Calculated properties

According to r2SCAN, sulfur on the selenium site (site 2 of 4) in triclinic Hg5Zn2Se7 in P1, triclinic (1-in-14 replacement) has a ΔE_sub of -0.01 eV. At the HISS+SOC level, the (001) surface of WCr in Imma (8.5 Å film) (remark: doubtful: it includes the strain energy of another functional's geometry) shows a surface energy per unit area of 3.91 J/m². At the HSE06 level, scandium on the lanthanum site (site 4 of 4) in rhombohedral Ba3La4O9 in R3, rhombohedral (1-in-8 replacement) shows a unit-cell edge length a of 6.268 Å, a c of 26.67 Å, an average distance from the dopant site to its 6 nearest neighbors of 2.163 Å and a relative variation of the volume per atom of -3.760 %. According to r2SCAN, a neutral Ge interstitial in Sn4Ge5Si7 in Cm (32-atom cell) has a near-Fermi-level density of states (DOS, window half-width ≈ 0.4 eV) of 0.218 states/eV per atom. According to PBEsol, orthorhombic ordered Sr0.75Ca0.25S in Cmmm, orthorhombic has a bulk modulus B0 of 55 GPa. According to HLE17, copper on the nickel site in 2H-BaNiO3 (1-in-6 replacement) has a calculated largest spacing between adjacent energy levels near the Fermi level of 0.727 eV and a calculated HOMO-LUMO gap of 0.000 eV. According to HSE06, a (100) film of Pd7Cu5 (film thickness ca. 7 Å, Miller–Bravais indices {10-10} in the hexagonal parent, Ni substitution at the outermost Cu positions) has a total magnetic moment per atom of 0.17 Bohr magnetons per atom. According to HSE06, a (100) slab of monoclinic CsAsF4 in C2, monoclinic (15.2 Å thick) has an ionization energy of 7.69 eV. At the rVV10 level, monoclinic ScSbSe2Te in Cm, monoclinic shows a directional harmonic mean hole mass ⟨1/mh*⟩⁻¹ of 0.266 m0, a Hill shear modulus of 20.18 GPa, a Hill Young's modulus EH of 50.72 GPa and a ν (Hill average) of 0.257. According to HSE12, a (100) slab of monoclinic Pd8InAl2 in C2/m, monoclinic (6.4 Å thick) (remark: doubtful: it includes the strain energy of another functional's geometry) has a surface energy per unit area of 1.65 J/m². According to HSE06, monoclinic PdAu2Sn2Sb2 in C2/m, monoclinic has a calculated Eg of 0.00 eV. According to r2SCAN, C substituting for N in W2NCl8 in P-1 (1 in 4) (remark: doubtful: it includes the strain energy of another functional's geometry) has a ΔE_sub of 2.06 eV.